First-principles data

ordered Sn₀.₅Ge₀.₅Te₀.₂₅Se₀.₇₅, two-dimensional (2D) nanosheet
functional: PET-MAD-S 1.6 (machine-learned potential)
remark: doubtful: it relaxed to a cell whose proportions differ from the given one's by over 8%
enthalpy of formation: -0.17 eV per atom

rhombohedral Ga₇AsSb₆ [No. 160]
functional: GGA-PBE
enthalpy of formation: -0.18 eV per atom

monoclinic HfTaS₂Se₂ [No. 10], two-dimensional (2D) nanosheet, 1 layer thick
functional: LDA
remark: doubtful: it includes the strain energy of another functional's geometry
enthalpy of formation: -1.21 eV per atom

NbW₃Te₂S₂Se₄, two-dimensional (2D) nanosheet
functional: LDA
remark: doubtful: it includes the strain energy of another functional's geometry
enthalpy of formation: -0.57 eV per atom